Crystal  System  Functional  Remark  Result
amorphous phase of SiO2  reaction Si-O + H2O → Si-OH + H-O of one molecule with one Si-O bond, bond with the minimum transition-state energy among those sampled  PBE0-D3(BJ) on r²SCAN+rVV10 geometries  barely checked against measurements; a learned potential made the glass; probably about 0.2 eV too low, to judge by coupled cluster on molecules; the attacked bond doesn't fully break  ΔE‡ relative to the molecule's lowest minimum beside the bond 0.80 eV
β-Si3N4(0001) with 6.0 NH2 and 6.0 NH per nm²  reaction N-GaEt2* + NH3 → N-GaEt(NH2)* + C2H6 (co-reactant's ligand exchange; following N-H* + GaEt3 → N-GaEt2* + C2H6; the grafted Ga is bonded to one N and one NH2 of the surface), 1.50 nm² cell  HSE06-D3(BJ)//r²SCAN+rVV10  r2SCAN+rVV10 missed its lab check on barriers  activation barrier relative to the adsorbed state 1.61 eV; ΔETS with reactants at infinite separation as reference 1.16 eV; activation energy of the reverse reaction starting from an intermediate 2.49 eV
Ge(100)-(2×1) with H-Ge-Ge-H surface dimers  reaction Ge-H* + SiCl4 → Ge-SiCl3* + HCl (ligand exchange on a hydrogen-ended surface), 1.28 nm² surface cell  ωB97M-V//r²SCAN+rVV10 with a CCSD(T) cluster correction  not checked against measurements  activation barrier relative to the adsorbed state 2.11 eV; ΔETS with reactants at infinite separation as reference 1.68 eV; Eb,rev referenced to the adsorbed products 1.67 eV; max(Ej − Ei) over all states i and later states j of the reaction path, including the desorbed state 2.11 eV
amorphous Al2O3 surface bearing 7.2 OH groups per nm²  reaction nPrCOOH → C4H7O2* + H* (nPrCOOH = butanoic acid), 1.11 nm² supercell  optB88-vdW//r²SCAN+rVV10  r2SCAN+rVV10 missed its lab check on barriers; one patch of a glass that a learned potential made; the slab has a lower form  activation energy from the adsorbed state 0.03 eV; ΔE‡ relative to the separated reactants -1.53 eV
silicon (110) passivated with hydrogen except at the sites involved  reaction SiH2CH3* + H* → SiH2* + CH4(g) (elimination from an adsorbed fragment; the group's CH3 leaves with the other site's H) at two bonded surface atoms (Ge-SiH2CH3 and Ge-H), 1.25 nm² supercell  HSE06-D3(BJ)//r²SCAN+rVV10 with a CCSD(T) cluster correction  not checked against measurements  activation barrier (from the start of the path) 2.85 eV
hydroxylated cubic bixbyite In2O3(111) with 3.4 bridging OH groups per nm²  reaction O-H* + Si2Cl6 → O-Si(SiCl3)Cl2* + HCl (first ligand exchange; SiCl3 = trichlorosilyl), 1.78 nm² surface cell  r²SCAN+rVV10  this method missed its lab check on barriers; other bonds change too  activation barrier relative to the adsorbed state 0.49 eV; ΔETS with reactants at infinite separation as reference -1.11 eV; max(Ej − Ei) over all states i and later states j of the reaction path, including the desorbed state 0.60 eV
4H-polytype SiC, (0001) surface with bilayer steps, remaining dangling bonds terminated by H  reaction SiH3CH3(g) → SiH2CH3* + H* (dissociative adsorption; SiH2CH3 goes to the C atom and H to the Si atom) at an atom of a step's edge and a top atom bonded to it (bare C and bare Si), 2.62 nm² surface cell  ωB97M-V//r²SCAN+rVV10  r2SCAN+rVV10 missed its lab check on barriers  activation barrier relative to the adsorbed state 0.27 eV; ΔETS with reactants at infinite separation as reference -0.42 eV; reverse activation barrier Ea(rev) 2.39 eV
Si(100)-(2×1), with one H on each dimer atom  reaction Si-H* + SiH3(NSi2H6) → Si-NSi2H6* + SiH4, 1.18 nm² cell  ωB97M-V//r²SCAN+rVV10  r2SCAN+rVV10 missed its lab check on barriers; the saddle covers only part of the step  activation energy from the adsorbed state 1.74 eV; ΔE‡ relative to the separated reactants 1.16 eV
bare SrO-terminated tetragonal SrTiO3(001)  etch step *Sr + *OH + HCl(g) → *Sr-Cl + H2O(g) (HCl turning OH into H2O, with its Cl going to Sr; once the site has reacted with 1 HCl), 1.21 nm² surface cell  rev-vdW-DF2//r²SCAN+rVV10  not checked against measurements; a barrierless path may exist; a higher saddle may lie on the way; the saddle covers only a later part of the step  activation barrier relative to the adsorbed state 0.27 eV; saddle-point energy relative to the separated reactants -0.40 eV; largest cumulative energy rise from any state to a later one on the reaction and desorption pathway 0.98 eV
clean Si(001)-2×1 terminated by a monolayer of As  reaction N (adatom) + As (top layer) → N (top layer) + As (adatom) (an adatom's exchange into the top layer), 2.36 nm² surface cell  HSE06-D3(BJ)//r²SCAN+rVV10  not checked against measurements  energy barrier measured from an intermediate 0.71 eV; reverse activation barrier Ea(rev) 1.47 eV
H/Si(001)-(2×1)  reaction H* + H* → H2(g) (recombinative desorption) at the two atoms of one dimer (Si-H and Sn-H), 2.36 nm² surface cell  HSE06-D3(BJ)//r²SCAN+rVV10  r2SCAN+rVV10 missed its lab check on barriers; a higher saddle may lie on the way; the surface rearranged as it relaxed  activation energy Ea 1.88 eV; Eb,rev referenced to the adsorbed products 0.49 eV
GaN(0001) surface terminated by OH on three quarters of the top Ga and by H2O on the remaining quarter  reaction OH* + BuSH → SBu* + H2O (BuSH = butanethiol), 1.05 nm² supercell  optB88-vdW//r²SCAN+rVV10  r2SCAN+rVV10 missed its lab check on barriers; a lower path may exist; other bonds change too; the polar slab has an unscreened field; the slab has a lower form  activation energy from the adsorbed state 1.21 eV; ΔE‡ relative to the separated reactants 0.46 eV